First-principles data

XeC2O4F2 (space group C2/m) was studied in r²SCAN+D3(BJ), where its ΔHf equals -1.1 eV/atom. Within MS-B86bl, NbTaO5 (space group P4/nmm) is found to have a ΔHf of -2.6 eV/atom. Within PBEsol, Bi2Ru (space group Pnnm) is found to have a ΔHf of 0.1 eV/atom. ZrNa2SO6 (space group R-3) was studied in HSE06, where its ΔHf equals -2.0 eV/atom. Within MS2, Pb2InNbO6 (space group Fm-3m) is found to have a ΔHf of -1.8 eV/atom. BiSrCs (space group P4/nmm) was studied in LDA, where its ΔHf equals -0.8 eV/atom. Li4Lu (space group I4/m) was studied in PET-OMAD-S (machine-learned potential), where its ΔHf equals 0.2 eV/atom. Within PBEsol, Ga2CuIr2FeTi2 (space group I-4) is found to have a ΔHf of -0.6 eV/atom. In3Pd2RhY2La (space group Amm2) was studied in LDA, where its ΔHf equals -0.8 eV/atom. Within r2SCAN, FrRb2NbTe4 (space group I-42m) is found to have a ΔHf of -1.0 eV/atom. Within HSE06, ZrK2I4Br2 (space group I4/m) is found to have a ΔHf of -1.5 eV/atom. TlPtAsO6 (space group P312) was studied in MACE-MPA-0 (machine-learned potential), where its ΔHf equals -1.0 eV/atom.